Calculations on a free-standing (001) film of 6 cation layers cut from antipolar orthorhombic (Pbca) HfO2 (indexed on a 10.0 × 5.2 × 5.0 Å cell, bare, doped with 1 Al for Hf and 1 interstitial H per 52 Å² cell, dopants in the second cation layer) with LDA on r2SCAN+rVV10 geometries (remark: not checked against measurements; includes a lasting rearrangement of the host; includes a move of the H to the surface) yield a solution energy (taking up corundum and H2O and giving off monoclinic HfO2) of -0.793 eV per Al and a change on doping in the vacuum-level step (face near the dopants minus far face) of -0.92 eV.
Calculations on a near-interface O vacancy with incorporated H in the Si4O5N2/Si(001) stack (0.6 Å into the amorphous Si4O5N2 from interface 1) with hybrid DFT (HSE06) (remark: one site in one model) yield a net spin moment (charge state 0) of 1 μB, a length of the H atom's shortest bond, to Si (charge state 0) of 1.470 Å, an intrinsic atomic orbital (IAO) charge of the H atom (charge state 0) of -0.18 e and a largest Hirshfeld spin of one atom, on Si (charge state 0) of 0.51 μB.
With r2SCAN molecular dynamics, we obtain for one impact of a neutral 5 eV H atom on dimerized Si0.5Ge0.5(100) (2×1) with one Cl adsorbed on every dimer atom (incident along the normal, on a line that passes 0.53 Å from Cl 2.0 Å above the top and 1.22 Å from Ge at the top, slab at 0 K, depths below the host's highest atom, negative above it) (remark: one trajectory, not a mean) a kinetic energy of the slab (at 0.3 fs) of 0.00 eV, a kinetic energy of the slab (at 2.3 fs) of 0.00 eV, a kinetic energy of the slab (at 4.4 fs) of 0.00 eV, a kinetic energy of the slab (at 6.4 fs) of 0.01 eV, a kinetic energy of the slab (at 7.5 fs) of 0.02 eV and a kinetic energy of the slab (at 9.3 fs) of 0.14 eV.
With DFT (r2SCAN), we obtain for grain boundary diffusion of P along the Σ3(112)[1-10] symmetric tilt boundary of fcc Rh (remark: this method missed its lab check) an activation energy including any defect formation (along [1-10]) of 1.18 eV, an activation energy including any defect formation (along [11-1]) of 2.55 eV, an activation energy in the easiest direction minus the bulk's of -0.89 eV and an activation energy in the easiest direction minus the bulk's, plus the segregation energy of -2.29 eV.
Calculations on substitutional Ga at a site 4.5 Å below the Ti(0001) surface with RPBE on rescaled rev-vdW-DF2 geometries (remark: the same calculation in rev-vdW-DF2 missed its lab check on pure metals; magnetic, but relaxed without spin) yield a substitution energy (Ga taken from gaseous GaH3 minus 3/2 H2, Ti returned to solid Ti) of -2.22 eV.
With DD-RSH-CAM, we obtain for interstitial gold in bixbyite Sc2O3 (remark: a lower state may be missing; the carriers may be the host's own; a charge may not be stable; a further charge may be stable; this method missed its lab check) a highest stable charge of 5 e.
Calculations on technetium incorporated on the gallium sublattice in alpha-GaN (charge +1, spin 1/2, about Cs symmetry, nucleus: Ga with 4 N at 1.93 to 1.99 Å, 3.21 Å from the atom with the most spin, mean of 2 alike) with DD-PBE0 on HSE06 geometries yield a quadrupole coupling eQVzz/h of ⁶⁹Ga of 15.9 MHz and a net spin on the atom (in its Voronoi cell) of 0.011 electrons.
With r2SCAN+rVV10, we obtain for a regular Si-O bond near the interface of amorphous Al2O3 on amorphous SiO2 (0.4 Å into the amorphous Al2O3 from interface 1, total charge 0, reaction: Si-O + H2 → Si-H + H-O) (remark: one path at one site in one model; not checked against measurements) a reaction energy (final less initial state) of 0.85 eV.
With PBEsol on rescaled r2SCAN geometries, we obtain for cleavage through a sheet of Ta on Ru sites in the (0001) plane of Ru (space group P63/mmc, No. 194) (5.26 Ta per nm² or 1 per 3 primitive cells of the plane, neutral cell, cut between atomic planes 2.13 Å apart) (remark: the same calculation in r2SCAN missed its lab check) a change in the relaxed work of separation per Ta atom (its segregation energy from the crystal to the new surface, negative if it embrittles) of -0.36 eV and a relative change in the relaxed work of separation (from the pure crystal's) of -5.0 %.
Calculations on cobalt incorporated on the hafnium sublattice in 1T-HfS2 (in the growth that favours it most, with chemical potentials relative to the elements of -0.9 eV for Co and -4.75 eV for Hf) with r2SCAN+rVV10 with HSE06 band edges (remark: a lower state may be missing; not checked against measurements) yield a formation energy with Fermi level at valence band top (charge -2) of 3.63 eV.
With r2SCAN on HSE06 geometries, we obtain for C on Si's site next to C on Si's site in 4H-SiC (space group P63mc) (4H polytype, charge +1, spin 1/2, on the quasi-cubic site of Si and the quasi-cubic site of Si, about C1 symmetry, nucleus: Si with 4 C at 1.88 to 1.92 Å, 4.29 Å from the atom with the most spin) (remark: the isotropic part lacks core polarization) an isotropic ²⁹Si hyperfine coupling a of -21.0 MHz and an axial ²⁹Si hyperfine coupling b (A∥ = a + 2b) of -2.83 MHz.
With r2SCAN molecular dynamics, we obtain for the recoil ejection of S from the surface of surface obtained by adding 5.6 S atoms per nm² to bare Cu(110) (kick along the outward normal to the S atom, which has 5 S-Cu bonds to the surface and is outermost, 0.72 nm² cell at 0 K, one trajectory after a recoil of 5.351 eV) a magnetic moment within the S's atomic spheres (at 9.41 fs) of 0.00 μB, a magnetic moment within the S's atomic spheres (at 20.47 fs) of 0.00 μB, a magnetic moment within the S's atomic spheres (at 34.8 fs) of 0.58 μB, a magnetic moment within the S's atomic spheres (at 50.97 fs) of 0.81 μB, a magnetic moment within the S's atomic spheres (at 75.64 fs) of 0.95 μB and a magnetic moment within the S's atomic spheres (at 109.61 fs) of 1.02 μB.
Calculations on the surface reaction TaF5* → TaF4* + F* over Si-terminated TaSi2(10-12) with a preadsorbed F density of 15.7 per nm² (1.53 nm² cell) with rev-vdW-DF2 (remark: this method missed its lab check on clean surfaces' barriers; the layer has a lower arrangement that the search missed; the surface itself rearranges; counts from the reactant's rearranged layer; the search may have missed a lower arrangement of the layer; may include a further rebuilding of the surface) yield an energy of the transition state less that on the clean surface, both relative to the gas of 0.26 eV.
Calculations on the reaction AlCl3(N2H4)* + 3 H* (on O) → Al vacancy holding 3 H + AlCl3(N2H4)(g) at a top Al atom (originally bonded to 3 O) on bare α-Al2O3(0001) (1.37 nm² cell) with rev-vdW-DF2//r2SCAN+rVV10 (remark: not checked against measurements; a state may be metastable) yield a desorption energy of the etch product of 2.67 eV.
With r2SCAN+rVV10, we obtain for the reaction GaCl3(g) → GaCl2* + Cl* (dissociative adsorption; GaCl2 goes to the P atom and Cl to the In atom) at two bonded surface atoms (bare In and bare P) on InP(110) clean surface (1.47 nm² cell) (remark: not checked against measurements) an adsorption energy before reaction (negative if bound) of -2.54 eV and a reaction energy (from the separated reactants to the product) of -1.91 eV.
Calculations on the ligand transfer F* + Ga(CH3)3 → CH3* + GaF(CH3)2, which hands CH3 to a top Sn atom (originally bonded to 6 F) on SnF4(001) (1.65 nm² cell) with HSE06-D3(BJ)//r2SCAN+rVV10 (remark: r2SCAN+rVV10 missed its lab check on barriers) yield a transition-state energy (relative to the separated reactants) of 0.10 eV and a reverse barrier (from the adsorbed products) of 2.29 eV.
With rev-vdW-DF2, we obtain for the band of the O-H stretch of weakly hydrogen-bonded OH bonded to Si (one mode per cell) at the reacting site before the step O-Hf(C5H5)(OH)2* + H2O → O-Hf(OH)3* + CpH (earlier: HfCp(NMe2)3 binds at O-H and loses NMe2 as HNMe2, then H2O replaces the grafted group's NMe2 with OH, releasing HNMe2 (twice)) on α-cristobalite SiO2(101) with 4.9 single silanols per nm² (1.6 nm² cell) (remark: such values missed their lab check in r2SCAN+rVV10) a harmonic wavenumber of 3487 cm-1.
Calculations on a nitrogen monovacancy neighboring magnesium incorporated on the boron sublattice in c-BN (charge +1, spin 1/2, about C3v symmetry) with DD-PBE0 on HSE06 geometries yield a net spin on all the B atoms of 0.59 electrons, a net spin on all the Mg atoms of 0.16 electrons and a net spin on all the N atoms of 0.24 electrons.
With hybrid DFT (HSE06), we obtain for an oxygen monovacancy neighboring carbon incorporated on the oxygen sublattice in monoclinic HfO2 (on the O site with 4 Hf neighbours at a mean 2.20 Å and the O site with 3 Hf neighbours at a mean 2.08 Å, net spin 0 μB at charge +2 and 1 μB at charge +1, in a metastable form at charge +1) (remark: it has rearranged away from the named sites; one charge is never the lowest (negative U); such values missed their lab check) a relaxation energy (charge +2, from the geometry of charge +1) of 1.38 eV and a relaxation energy (charge +1, from the geometry of charge +2) of 1.13 eV.
Calculations on wurtzite GaN co-doped with Be (16.7% of cation sites) and Zr (16.7% of cation sites) (stress-free, one quasi-random Ga32Be8Zr8N48 cell, lowest unconstrained path found for polarization reversal in 48 formula units) with HSE06 on r2SCAN+rVV10 geometries (remark: not checked against measurements) yield a switching barrier of 68.7 meV per formula unit.
Calculations on an In atom (bonded to 5 O and 1 H; to 5 O without the defect; 2.24 Å from the defect) at interstitial H (charge -1; as H on metal; nearest metals In at 1.9 Å, Zn at 2.0 Å, In at 2.2 Å, In at 3.2 Å and In at 3.2 Å) in amorphous InZnO_x (In/Zn = 1/2) with DFT (r2SCAN) (remark: not checked against measurements; a learned potential made the glass; usually not the lowest form at this charge; without the cell's charged background, about 0.2 eV higher per unit of positive charge; with the core hole its sign may differ) yield an initial-state In 1s binding-energy shift (relative to its element's mean in the defect-free film) of -0.32 eV and an initial-state In 1s binding-energy shift (relative to the same atom without the defect) of -0.09 eV.
With hybrid DFT (HSE06), we obtain for a V_O–H complex near the o-Hf0.5Zr0.5O2(100)/a-Al2O3 interface (0.0 Å into the amorphous Al2O3 from interface 1) (remark: one site in one model) a net spin moment (charge state -1) of 0.00 μB, a length of the H atom's shortest bond, to Al (charge state -1) of 1.792 Å and an intrinsic atomic orbital (IAO) charge of the H atom (charge state -1) of -0.23 e.
With ωB97X-D3(BJ), we obtain for the gas-phase GaHF2 + AlH3 ligand-exchange product complex before dissociation into GaH2F and AlH2F (singlet) a F-Al Mayer bond order (additional bond between the two reactants) of 0.71 and a total Hirshfeld charge on the first reactant's atoms of -0.18 e.
Calculations on the reaction SiCl2F* → SiClF* + Cl* on Si-terminated Mo5Si3(110) with RPBE//rev-vdW-DF2 (remark: not checked against measurements) yield a reaction energy (each species adsorbed separately) of -0.71 eV.
Calculations on the band of the antisymmetric C-H stretch of CH3 bonded to Si (6 modes per cell) at the reacting site after the step S-H* + SiMe3(NMe2) → S-SiMe3* + HNMe2 on ZB ZnS(110) at a coverage of 1 H2S per top-layer Zn (2/3 as H2S*, 1/3 as SH* + H*) (1.2 nm² cell) with DFT-PBEsol (remark: not checked against measurements; the product may have lower forms; rough, from few k-points) yield an infrared intensity (per cell, summed over both in-plane directions) of 5.0 km/mol.
With PBEsol on r2SCAN+rVV10 geometries, we obtain for a free-standing (001) film of 6 cation layers cut from monoclinic (P21/c) Hf0.5Zr0.5O2 (Hf and Zr in alternate planes, 2×1 cell, bare, doped with 2 Nd for Hf and 1 O vacancy per 53 Å² cell, dopants in the second cation layer at the face with the lower vacuum level before doping) (remark: the same calculation in r2SCAN+rVV10 missed its lab check; the doped film is only metastable; includes a move of the O vacancy to the surface) a segregation energy from the film's middle (negative if favorable) of 0.066 eV per Nd.
With r2SCAN with a full core hole, we obtain for an O atom (of a hydroxyl; neighbours In at 2.21 Å (which has 6 O), In at 2.22 Å (6 O), Ga at 2.23 Å (5 O); H at 0.965 Å; 0.96 Å from the defect) at interstitial H (charge +1; as a hydroxyl; nearest metals Ga at 2.6 Å, In at 2.7 Å, In at 2.7 Å, Ga at 3.0 Å and Zn at 3.4 Å) in amorphous InGaZnO4 (1 eV broadening, energy scale calibrated to ZnO's measured peak) (remark: such values missed their lab check; a learned potential made the glass; includes a lasting rearrangement of the glass) an onset of the O K-edge absorption (where the cross-section reaches 0.25 Mb) of 533.26 eV, a centroid of the O K-edge absorption (over 528 to 548 eV) of 539.52 eV, a peak energy of the O K-edge absorption (1st of 3 peaks) of 534.9 eV, a peak energy of the O K-edge absorption (2nd of 3 peaks) of 539.7 eV and a peak energy of the O K-edge absorption (3rd of 3 peaks) of 545.9 eV.
With RPBE//r2SCAN+rVV10, we obtain for the reaction Mg (adatom) + Ga (top layer) → Mg (top layer) + Ga (adatom) (an adatom's exchange into the top layer) on GaP(110) clean surface (1.25 nm² cell) (remark: not checked against measurements) a reverse barrier of 1.01 eV.
With optB88-vdW//rev-vdW-DF2, we obtain for CH3O* + SiCl* formation from SiClOCH3* on the (210) plane of HfSi with a terminating Si layer (unit cell edges b < c < a) (remark: not checked against measurements) a reaction energy (each species adsorbed separately) of -0.05 eV.
Calculations on barium incorporated on the carbon sublattice in Si2CN4 (space group Aea2, No. 41) with DD-RSH-CAM (remark: this charge state isn't settled) yield a distance from the Ba atom to its nearest neighbour, N (charge +4) of 2.79 Å, a displacement of the Ba atom from the lattice site (charge +4) of 2.11 Å, a distance from the Ba atom to its nearest neighbour, N (charge +3) of 2.71 Å, a displacement of the Ba atom from the lattice site (charge +3) of 2.12 Å, a distance from the Ba atom to its nearest neighbour, N (charge +2) of 2.70 Å and a displacement of the Ba atom from the lattice site (charge +2) of 2.30 Å.
Calculations on an O atom (bonded to 2 In and 1 Zn; to 2 In and 2 Zn without the defect; 2.29 Å from the defect) at interstitial H (charge +1; as a hydroxyl; nearest metals Zn at 2.3 Å, Zn at 2.5 Å, In at 2.6 Å, In at 2.8 Å and In at 2.8 Å) in amorphous oxide with a metal composition of In:Ga:Zn = 3:1:1 with LAK on r2SCAN geometries (remark: such values missed their lab check; a learned potential made the glass; includes a lasting rearrangement of the glass) yield a quadrupole coupling C_Q of ¹⁷O of -4.56 MHz.
Calculations on one impact of a neutral 50 eV Ar atom on rearranged form of amorphous Si3N4 with F and NH (incident at 75° from the normal, on a line that passes 1.95 Å from F 0.4 Å below the top and 1.99 Å from H 0.7 Å above the top, slab at 0 K, depths below the host's highest atom, negative above it) with r2SCAN molecular dynamics (remark: one trajectory, not a mean; a learned potential made the glass) yield a depth of the projectile (at 0.8 fs) of -3.24 Å, a depth of the projectile (at 5 fs) of -3.07 Å, a depth of the projectile (at 9.2 fs) of -2.90 Å, a depth of the projectile (at 13.4 fs) of -2.73 Å, a depth of the projectile (at 17.6 fs) of -2.57 Å and a depth of the projectile (at 21.8 fs) of -2.41 Å.